DFT results

Formula  Space group  Method  Magnetic moment [μB per atom]
Ta3Ge2  P4/mbm  r2SCAN  0.0
CeFe4Al8  I4/mmm  PBE  0.0